First-principles data

1. KLu(SeO4)2 (R-3): r²SCAN elastic shear modulus 17.1 GPa, Young modulus 39 GPa
2. LiTi4O5 (I4/m): r²SCAN elastic shear modulus 98 GPa, Young modulus 255 GPa
3. Y2In (P63/mmc): r²SCAN elastic shear modulus 30 GPa, Young modulus 76 GPa
4. BeO (Pbam): r²SCAN elastic shear modulus 155 GPa, Young modulus 376 GPa; vs lab value: BeO (P63mc): shear modulus 165 GPa (293 K, polycrystal average from single-crystal data), Young's modulus 380 GPa (ceramic, 298 K)
5. YZrAsSe (R3m): r²SCAN elastic shear modulus 46 GPa, Young modulus 119 GPa
6. VOsSi (Pnma): r²SCAN elastic shear modulus 116 GPa, Young modulus 296 GPa
7. BaO (P-6m2): r²SCAN elastic shear modulus 20 GPa, Young modulus 56 GPa; vs lab value: BaO (rock salt, Fm-3m): shear modulus 35.55 GPa (single crystal, 298 K, Hill average from single-crystal constants, ultrasonic pulse)
8. Gd2Pt2Pb (P4/mbm): r²SCAN elastic shear modulus 36 GPa, Young modulus 97 GPa